1. trigonal S4TiZr (#164), point defect V_{Zr} (q = 0), 24-atom cell: SCAN (remark: doubtful: the moment doesn't fit the electron count, so bands are partly filled on this k-mesh) net spin moment of the cell 3.301 μB, largest spin moment on one atom 0.371 μB
2. orthorhombic HfO8Ti3 (#21), point defect V_{O} (q = 0) (site 2 of 3), 36-atom cell: DFT-PBEsol (remark: doubtful) net spin moment of the cell 0.417 μB, largest spin moment on one atom 0.064 μB